r2SCAN meta-GGA predicts that BaAuH$_{2}$ (P2$_{1}$/c, no. 14) has a density of states effective mass for electrons of 2.6 m0, a conduction-band effective DOS at 300 K of 1e+20 cm^-3, an energy separation between the two lowest conduction bands of 0.00 eV, a m$_{h}$ of 0.62 m0, a hole DOS effective mass of 0.72 m0 and an effective density of states in the valence band at 300 K of 1.5e+19 cm^-3.